DFT results

We ran LAK on r2SCAN geometries on an O atom (bonded to 2 In and 1 Ga; 3.29 Å from the defect) at an O vacancy holding one H (charge +1; as H on metal; the missing O was bonded to 2 In and 1 Zn; nearest metals In at 2.0 Å, In at 2.2 Å, Zn at 2.6 Å, Ga at 3.4 Å and Ga at 3.6 Å) in InGaZnO4 with an amorphous structure (remark: such values missed their lab check; a learned potential made the glass; includes a lasting rearrangement of the glass) and found that its nuclear quadrupole coupling constant C_Q of ¹⁷O is 3.43 MHz.